Computed values

* anatase TiO₂, cobalt substituting for titanium, charge +2, spin 3/2, about C1 symmetry, nucleus: Ti with 6 O at 1.86 to 2.32 Å, 3.13 Å from the atom with the most spin: DD-PBE0 on HSE06 geometries (remark: hardly checked against measurements for such a metal; a lower, rearranged state exists) A_iso(⁴⁷Ti) 0.97 MHz, A_dip(⁴⁷Ti) (A∥ = A_iso + 2A_dip) -0.08 MHz
* tetragonal SrTiO₃ [I4/mcm, No. 140], technetium substituting for titanium, charge -1, spin 1, about C2h symmetry, nucleus: Ti with 6 O at 1.92 to 1.99 Å, 3.9 Å from the atom with the most spin, mean of 2 alike: r²SCAN on HSE06 geometries (remark: hardly checked against measurements for such a metal; some of the distortion may be the host's own; in a test radical the isotropic part was over 25% off the all-electron value) A_iso(⁴⁷Ti) 1.00 MHz, A_dip(⁴⁷Ti) (A∥ = A_iso + 2A_dip) -0.22 MHz